Simulation summary

CaO2SSn in P4mm, absolute temperature 300 K | r2SCAN meta-GGA | a-axis lattice thermal conductivity 16 W m-1 K-1 | lattice thermal conductivity along the b axis 16 W m-1 K-1 | lattice part of the thermal conductivity along c 9.4 W m-1 K-1
Ba2O4Sc in I4/mmm | DFT (PBEsol) | electronic mean free path λ at T = 300 K weighted by contribution to the current 2.1 nm | current polarization (j_maj − j_min)/(j_maj + j_min) -100 %